Simulation summary

formula; system; functional; remark; shift of the vacuum level from the unmodified surface (against the potential deep in the slab) [eV]
Si0.5Ge0.5(100)-(2×1), with one H on each dimer atom, after adsorbing 3.3 O per nm²; 1.23 nm² cell; r2SCAN+rVV10; "a rebuilt layer, which a real surface needn't reach; one random arrangement of the alloy; this method missed its lab check on level shifts"; 0.06
reorganized amorphous Al2O3 surface with OH termination after HF adsorption to a coverage of 3.6 nm⁻²; A = 1.11 nm² per surface cell; r2SCAN+rVV10; "a rebuilt layer, which a real surface needn't reach; one patch of a glass that a learned potential made"; 0.20
initially clean Si(100)-p(2×2) with buckled dimers after adsorption of 3.4 F atoms per nm²; A = 1.18 nm² per surface cell; rev-vdW-DF2//r2SCAN+rVV10; r2SCAN+rVV10 missed its lab check on level shifts; 0.62
HCl-dosed hydroxylated m-HfO2(001), 7.6 bridging OH/nm² before dosing and 7.6 HCl/nm² adsorbed; A = 1.05 nm² per surface cell; rev-vdW-DF2//r2SCAN+rVV10; -; 1.23
MgO(100) from a bare start, with 5.7 O per nm² substituted, each by 2 Br; A = 1.41 nm² per surface cell; rev-vdW-DF2//r2SCAN+rVV10; a rebuilt layer, which a real surface needn't reach; 1.89
initially bare wurtzite ZnO(10-10), after adsorbing 11.9 H per nm²; 1.34 nm² cell; rev-vdW-DF2//r2SCAN+rVV10; -; 0.55
hydroxylated bixbyite Y2O3(111), with 3.1 bridging OH per nm², after adsorbing 1.0 HF per nm²; 1.94 nm² cell; r2SCAN+rVV10; -; -0.07
α-cristobalite SiO2(101) with 4.9 single silanols per nm², after adsorbing 2.5 HCl per nm²; 1.63 nm² cell; r2SCAN+rVV10; -; 0.77